Simulation summary

compound, symmetry, theory, shear modulus (VRH average) [GPa], E_VRH [GPa], elastic constant C11 [GPa], elastic constant C12 [GPa], elastic constant C13 [GPa], elastic constant C33 [GPa]
C₂GePb₃, P3m1, PET-OMAD-S (machine-learned potential), 19.74, 53.58, 86.65, 45.46, 51.22, 95.35